{"formula": "N2 adsorbed on θ-TaN(0001) terminated by a complete layer of NH at the sites of the next N", "case": "coverage 1.12 × 10¹⁴ cm⁻², molecular state", "xc": "vdW-DF2", "remark": "not checked against measurements; an idealized termination", "E_ads (negative for stable adsorption) [eV]": -0.13}
{"formula": "N2H4 adsorbate on a bare β-Si3N4(0001) slab", "case": "coverage 0.67 × 10¹⁴ cm⁻², molecular state", "xc": "RPBE-D3//r2SCAN+rVV10", "remark": "not checked against measurements; the surface is metastable, as it has a lower form", "E_ads (negative for stable adsorption) [eV]": -2.69}
{"formula": "N2H4 on Ir(211) in the presence of preadsorbed EtCp (1.6 ligands/nm²)", "case": "slab area 1.82 × 10⁻¹⁴ cm² per cell", "xc": "RPBE//rev-vdW-DF2", "remark": "the same calculation in rev-vdW-DF2 missed its lab check on clean surfaces", "adsorption energy (negative values indicate binding) [eV]": -0.73}
{"formula": "N2O adsorbed on Ru(0001) precovered with 4.9 C2H5 per nm²", "case": "1.02 nm² cell", "xc": "optB88-vdW//rev-vdW-DF2", "remark": "the same calculation in rev-vdW-DF2 missed its lab check on clean surfaces; the layer has a lower arrangement that the search missed; the search may have missed a lower arrangement of the layer", "adsorption energy (negative values indicate binding) [eV]": -1.27}
{"formula": "Ru(C6H6)(chd) adsorbed on Al-terminated RuAl(100) precovered with 22.3 Ru per nm²", "case": "1.61 nm² cell, chd: 1,3-cyclohexadiene", "xc": "r2SCAN+rVV10//rev-vdW-DF2", "remark": "the same calculation in rev-vdW-DF2 missed its lab check on clean surfaces; the surface itself rearranges; may include the slab's own magnetism; an adsorbate's ring lies on the surface, and has nearly left its metal; it may split as it lands; the search may have missed a lower arrangement of the layer", "adsorption energy (negative values indicate binding) [eV]": -6.94}
{"formula": "MgCp2 adsorbed on a free monolayer of h-BN", "case": "coverage 0.74 per nm², intact", "xc": "r2SCAN+rVV10", "remark": "not checked against measurements", "E_ads (negative for stable adsorption) [eV]": -0.44}
{"formula": "SiH2Cl2 adsorbed on Ru/Si-terminated CsCl-type RuSi(110) precovered with 2.1 tmm per nm²", "case": "0.97 nm² cell, tmm: trimethylenemethane", "xc": "rev-vdW-DF2", "remark": "this method missed its lab check on clean surfaces; the surface itself rearranges; the layer rearranges into a higher form than its reference, and a lower one may exist; an adsorbed state may be short-lived; it may split as it lands", "adsorption energy (negative values indicate binding) [eV]": -1.31, "ΔΔE_ads vs. clean surface (positive = weaker binding) [eV]": 0.38}
{"formula": "RuO4 adsorbed on hydroxylated monoclinic HfO2(001), with 7.6 bridging OH per nm²", "case": "coverage 0.95 per nm², intact", "xc": "RPA+rSE@PBEsol//r2SCAN+rVV10", "remark": "not checked against measurements", "E_ads (negative for stable adsorption) [eV]": -0.84}
{"formula": "WCl5 adsorbed on Si-terminated tetragonal WSi2(112) precovered with 18.5 W per nm²", "case": "1.24 nm² cell", "xc": "r2SCAN+rVV10//rev-vdW-DF2", "remark": "the same calculation in rev-vdW-DF2 missed its lab check on clean surfaces; an adsorbed state may be short-lived; it may split as it lands; the layer is metastable", "adsorption energy (negative values indicate binding) [eV]": -8.86, "ΔΔE_ads vs. clean surface (positive = weaker binding) [eV]": -5.66}
{"formula": "atomic I adsorbed on Al-terminated θ-CuAl2(001) precovered with 19.2 H per nm²", "case": "1.46 nm² cell", "xc": "optB88-vdW//rev-vdW-DF2", "remark": "the same calculation in rev-vdW-DF2 missed its lab check on clean surfaces; the layer rearranges into a higher form than its reference, and a lower one may exist", "adsorption energy (negative values indicate binding) [eV]": -2.65, "ΔΔE_ads vs. clean surface (positive = weaker binding) [eV]": 0.17}
{"formula": "NiCp(NO) adsorbed on Si-terminated NiSi2(111) precovered with 15.6 Ni per nm²", "case": "slab area 1.15 × 10⁻¹⁴ cm² per cell", "xc": "rev-vdW-DF2", "remark": "this method missed its lab check on clean surfaces", "adsorption energy (negative values indicate binding) [eV]": -2.58}
{"formula": "SiF4* on rutile SnO2(110) fluorinated with 4.7 on-top and 4.7 bridging F per nm²", "case": "coverage 0.78 × 10¹⁴ cm⁻², molecular state", "xc": "ωB97M-V//r2SCAN+rVV10", "remark": "not checked against measurements; depends on the slab's thickness", "E_ads (negative for stable adsorption) [eV]": -0.36}
{"formula": "SiH3CH3 adsorbed on Si-terminated tetragonal MoSi2(112) precovered with 3.6 (Cp) per nm²", "case": "slab area 1.65 × 10⁻¹⁴ cm² per cell", "xc": "RPBE//rev-vdW-DF2", "remark": "the same calculation in rev-vdW-DF2 missed its lab check on clean surfaces; the search may have missed a lower arrangement of the layer", "adsorption energy (negative values indicate binding) [eV]": 0.21}
{"formula": "CO adsorbate on the Si-terminated (011) surface of PtSi (axis setting b < a < c) precovered with 5.1 Cl atoms per nm²", "case": "slab area 1.58 × 10⁻¹⁴ cm² per cell", "xc": "RPBE//rev-vdW-DF2", "remark": "the same calculation in rev-vdW-DF2 missed its lab check on clean surfaces", "adsorption energy (negative values indicate binding) [eV]": 0.09, "ΔΔE_ads vs. clean surface (positive = weaker binding) [eV]": 0.43}
{"formula": "SiH2I2* on Si-terminated C54-TiSi2(111) precovered by F* at 15.4 nm⁻²", "case": "slab area 1.36 × 10⁻¹⁴ cm² per cell", "xc": "r2SCAN+rVV10//rev-vdW-DF2", "remark": "the same calculation in rev-vdW-DF2 missed its lab check on clean surfaces; the surface itself rearranges; the layer rearranges into a lower form than its reference; the layer has a lower arrangement that the search missed; may include a further rebuilding of the surface", "adsorption energy (negative values indicate binding) [eV]": -0.46}
{"formula": "O3 adsorbed on F-bearing α-quartz SiO2(0001) (9.7 F per nm²)", "case": "coverage 0.70 × 10¹⁴ cm⁻², molecular state", "xc": "RPBE-D3//r2SCAN+rVV10", "remark": "not checked against measurements", "E_ads (negative for stable adsorption) [eV]": -0.11}
{"formula": "Ti(NMe2)4 adsorbed on bare Cu2O(111)", "case": "coverage 0.81 × 10¹⁴ cm⁻², molecular state", "xc": "rev-vdW-DF2//r2SCAN+rVV10", "remark": "not checked against measurements; partly dissociated, with a bond stretched by over 18%", "E_ads (negative for stable adsorption) [eV]": -2.82}
{"formula": "HCl adsorbate on the Si-terminated (011) surface of IrSi (axis setting b < a < c) precovered with 8.9 Cl atoms per nm²", "case": "slab area 1.57 × 10⁻¹⁴ cm² per cell", "xc": "rev-vdW-DF2", "remark": "this method missed its lab check on clean surfaces", "adsorption energy (negative values indicate binding) [eV]": -0.18, "ΔΔE_ads vs. clean surface (positive = weaker binding) [eV]": 0.16}
{"formula": "GaEt3 adsorbed on chlorinated rutile TiO2(110), with 2.6 terminal Cl and 2.6 bridging Cl per nm²", "case": "coverage 0.87 × 10¹⁴ cm⁻², molecular state", "xc": "rev-vdW-DF2//r2SCAN+rVV10", "remark": "not checked against measurements; depends on the slab's thickness; at best metastable, as a reacted form is lower in r2SCAN+rVV10", "E_ads (negative for stable adsorption) [eV]": -1.07}
{"formula": "Al(CH3)3 on the (321) surface of molybdenum precovered with 5.4 iodine atoms per nm²", "case": "slab area 1.11 × 10⁻¹⁴ cm² per cell", "xc": "RPBE//rev-vdW-DF2", "remark": "the same calculation in rev-vdW-DF2 missed its lab check on clean surfaces; the layer rearranges into a higher form than its reference, and a lower one may exist; an adsorbed state may be short-lived", "adsorption energy (negative values indicate binding) [eV]": 1.36, "ΔΔE_ads vs. clean surface (positive = weaker binding) [eV]": 2.65}
{"formula": "Ti(N(CH3)2)2Cl2 adsorbed on Al-terminated Al3Ti(110) precovered with 8.6 Cl per nm²", "case": "slab area 1.4 × 10⁻¹⁴ cm² per cell", "xc": "r2SCAN+rVV10//rev-vdW-DF2", "remark": "the same calculation in rev-vdW-DF2 missed its lab check on clean surfaces; the surface itself rearranges; may include a further rebuilding of the surface; the layer is metastable", "adsorption energy (negative values indicate binding) [eV]": -0.68}
{"formula": "Rh(C2H4)2(C5H7O2) on CO-precovered Rh(211) (7.3 CO per nm²)", "case": "1.78 nm² cell, acac: acetylacetonate", "xc": "optB88-vdW//rev-vdW-DF2", "remark": "the same calculation in rev-vdW-DF2 missed its lab check on clean surfaces", "adsorption energy (negative values indicate binding) [eV]": -1.84}
{"formula": "WF6 on Ge(110) whose top Ge atoms each carry one H", "case": "coverage 0.74 × 10¹⁴ cm⁻², molecular state", "xc": "rev-vdW-DF2//r2SCAN+rVV10", "remark": "not checked against measurements; the gap nearly closes, so it's sensitive to the cell and method", "E_ads (negative for stable adsorption) [eV]": -0.21}
{"formula": "surface-bound Al(CH3CH(CH2)CH3)F2 on NiAl (100), Al-terminated", "xc": "RPBE//rev-vdW-DF2", "remark": "the same calculation in rev-vdW-DF2 missed its lab check", "adsorption energy (negative values indicate binding) [eV]": -1.75, "formation energy relative to Al(s), CH4(g), HF(g) and H2(g) [eV]": -1.14}